Calculated properties

V_O defect in the interface region of Si4O5N2 on Si(001), layer: amorphous Si4O5N2, distance from interface 2: 3.4 Å, bonded atoms: 2 Si by HISS (remark: one site in one model; shallow levels aren't counted) => charge state of lowest formation energy over the whole Si band gap 0.00 e
beta-Si3N4, Ge_N, N site surrounded by 3 Si atoms averaging 1.73 Å away, m_tot(q = +1) = 0 μB, m_tot(q = 0) = 1 μB by HISS (remark: one charge is never the lowest (negative U); such values missed their lab check) => PL FWHM (0 K, electron capture, initial charge +1) 0.59 eV, FWHM at 0 K of the luminescence from hole capture by a centre of charge 0 0.45 eV
Zn and Hf co-doped wurtzite GaN (25% and 25% of cation sites, respectively), cell and ions relaxed to zero stress, single Ga24Zn12Hf12N48 SQS cell by HSE (remark: the same calculation in r2SCAN+rVV10 missed its lab check) => ε∞,⊥ 5.62, optical dielectric constant along the c-axis 5.79
Cu (111), bare, reaction [C4H9S]* + MoCl5 → Cl* + [C4H9S]MoCl4 at a full inhibitor layer of butanethiol (bound by BuSH → C4H9S* + ½ H2; 6.1 per nm²), 10 Pa gas pressure, 1.48 nm² cell by transition-state theory on rev-vdW-DF2//r²SCAN+rVV10 (remark: not checked against measurements; a higher saddle may lie on the way; an inhibitor lifts off the surface, over an unknown barrier; from a constrained structure, not a true saddle; includes a rearrangement of the surface; the top may be a constrained point on the way into the layer; with estimated vibrations) => log10 of the reactive uptake coefficient at 400 °C -17.1
cleavage of the Si–Si bond in the Si cluster model Si(OH)3-SiH3 by HF in water, 1 further explicit water, etchant at 1 mol/L, associative path by ωB97M-V/C-PCM//B3LYP-D4 (remark: this method missed its lab check) => G_rel of the reactant complex (RC) at 25 °C, with the infinitely separated reactants set to zero 19.0 kJ mol⁻¹, ΔG(separated reactants → TS1) for Si-F formation with 2 H transfers at 25 °C 83.9 kJ mol⁻¹, ΔG of the adduct intermediate with respect to the separate reactants at 25 °C 17.5 kJ mol⁻¹, Gibbs free energy of TS2 (Si–Si cleavage and H transfer) relative to the separated reactants at 25 °C 110.2 kJ mol⁻¹, Gibbs free energy of the product complex relative to the separated reactants at 25 °C -116.0 kJ mol⁻¹
N_O in amorphous In-Zn oxide (In:Zn = 5:1), oxygen position formerly bound to one zinc (2.07 Å) and three indium atoms (2.16, 2.19, 2.33 Å) by HSE06 (relaxed in HSE06) (remark: a learned potential made the glass; not checked against measurements, and a related check on crystals missed; one site in one model) => ΔE_rxn of O vacancy filling (½N2 reference, charge 0 → -1, EF = EC, negative when favored) 0.49 eV, ΔE_rxn of O vacancy filling (½N2 reference, charge +2 → -1, EF = EC, negative when favored) 2.12 eV
beta-Ga2O3, Mo_Ga, Wyckoff position 4i, 4-fold coordinated by O at 1.85 Å on average, chemical potentials chosen to minimize the formation energy, μ_Mo = -0.08 eV and μ_Ga = -0.52 eV referenced to the elements by r²SCAN with HSE06 band edges (remark: not checked against measurements) => defect formation energy at the valence band maximum (q = +2) -4.18 eV, defect formation energy at the valence band maximum (q = +1) -1.42 eV, ΔHf (EF = E_VBM + Eg/2) 0.01 eV
Cu solute at the Σ5(210)[001] STGB in fcc Al, one impurity atom per 0.89 nm² by r²SCAN (remark: not checked against measurements) => surface binding energy of the solute relative to a substitutional site in bulk Al, negative for binding, at the most stable site on either fracture surface -0.19 eV
V_O defect in amorphous Ga-Zn oxide, Ga/Zn = 5/1, EF − E_CBM = 0, Δμ = 0 with respect to ½O2 by HSE06 (relaxed in HSE06) (remark: a learned potential made the glass; not checked against measurements) => SD of E_form over sites (charge state +2) 0.50 eV, SD of E_form over sites (charge state 0) 0.38 eV
otherwise H-terminated 4H-SiC(11-20), reaction BH3(g) → BH2* + H* (dissociative adsorption; BH2 goes to the C atom and H to the Si atom) at two bonded surface atoms (bare Si and bare C), A = 1.07 nm² per surface cell by HSE06-D3(BJ)//r²SCAN+rVV10 (remark: not checked against measurements) => reaction energy ΔE, separated reactants → product -3.30 eV
the gas-phase reaction BiH2(OEt) → BiH + EtOH by ωB97M-V//PBE0-D3(BJ) (remark: not checked against measurements; the products need a change of spin) => ΔH^‡(298 K), single step 152.1 kJ mol⁻¹, one-step Gibbs energy of the transition state relative to the reactants at 298 K and 1 bar 151 kJ mol⁻¹, one-step Gibbs energy of the transition state relative to the reactants at 500 K and 1 bar 151 kJ mol⁻¹, one-step Gibbs energy of the transition state relative to the reactants at 700 K and 1 bar 150 kJ mol⁻¹
Li3Zn2Sn4 in P6_3/mmc, #194, relaxed using the r2SCAN functional by LAK => average carrier speed at the Fermi level 7.00 ×10⁵ m/s